Computed values

According to HSE06, monoclinic Li<sub>2</sub>Ni(CO<sub>3</sub>)<sub>2</sub> (space group P2<sub>1</sub>/c, no. 14) has a computed E<sub>g</sub> (direct) of 5.97 eV. According to r²SCAN+rVV10, monoclinic HgCdSe<sub>2</sub> (space group Cm, no. 8) has a mercury 5d occupation number per atom of 10, a band center ε_5d − E<sub>VBM</sub> of occupied Hg states of -6.44 eV, a cadmium 4d occupation number per atom of 10, a band center ε_4d − E<sub>VBM</sub> of occupied Cd states of -8.12 eV, a selenium 4p occupation number per atom of 5.1 and a band center ε_4p − E<sub>VBM</sub> of occupied Se states of -2.28 eV. According to r²SCAN, rhombohedral Hf<sub>3</sub>Rh<sub>4</sub> (space group R-3, no. 148) has a DOS at E<sub>F</sub> of 0.59 per eV per atom. According to r²SCAN+U, monoclinic LiMn(SO<sub>4</sub>)(OH) (space group P2<sub>1</sub>/c, no. 14) has a site-averaged Mn spin moment (incl. induced contributions) of 5 Bohr magnetons. At the r²SCAN level, Mg2Ir5InSi2 (space group P4/mbm) shows an average Bader charge of Mg of 1.68 e, an average Bader charge of Ir of -1.42 e, an average Bader charge of In of 0.75 e and an average Bader charge of Si of 1.50 e. At the r²SCAN level, orthorhombic TlNbWO<sub>6</sub> (space group Imma, no. 74) shows a conduction-band effective mass of 1.10 m_0. According to r²SCAN, rhombohedral NaGdS<sub>2</sub> (space group R-3m, no. 166) has an elastic stiffness C11 of 110 GPa, an elastic stiffness C12 of 28.7 GPa, an elastic stiffness C13 of 23.9 GPa, an elastic stiffness C33 of 67.1 GPa, an elastic stiffness C44 of 26.1 GPa and an elastic stiffness C14 of 3.8 GPa. At the HSE06 level, PdTeBr2 (space group P-1) shows a computed energy band gap of 1.25 eV. At the r²SCAN level, monoclinic Mg<sub>2</sub>Rh<sub>3</sub>In<sub>5</sub> (space group C2/c, no. 15) shows a Rh 4d projected DOS at the Fermi level (states/eV per Rh atom) of 0.33, an In 5s projected DOS at the Fermi level (states/eV per In atom) of 0.048 and an In 5p projected DOS at the Fermi level (states/eV per In atom) of 0.25. According to r²SCAN+rVV10 shifted to the HSE06 gap, C16H11BrO2 (space group P-1) has a direct absorption onset at α = 1 μm⁻¹ of 3.61 eV, a computed absorption onset relative to the band gap of 0.09 eV, a direct absorption onset at α = 10 μm⁻¹ of 3.73 eV, a linear absorption coefficient (direct transitions, 589 nm) of 0.00 per μm and a theoretical maximum power conversion efficiency of a 0.5 μm thick solar cell from direct absorption of 0.9 %. According to r²SCAN+U, trigonal Sr<sub>3</sub>FeSn<sub>2</sub>O<sub>9</sub> (space group P-3m1, no. 164) has a V<sub>zz</sub> at the Fe nucleus of 0.47 ×10²¹ V/m², an EFG asymmetry parameter η at the Fe site of 0.00, a V<sub>zz</sub> at the Sn nucleus of -1.27 ×10²¹ V/m² and an EFG asymmetry parameter η at the Sn site of 0.00. According to r²SCAN, tetragonal CaYMg<sub>2</sub> (space group P4/mmm, no. 123) has a width of the hyperbolic region of 0.00 eV and an absorptive part ε<sub>2</sub> of the interband dielectric function averaged from 800 to 2500 nm of 27.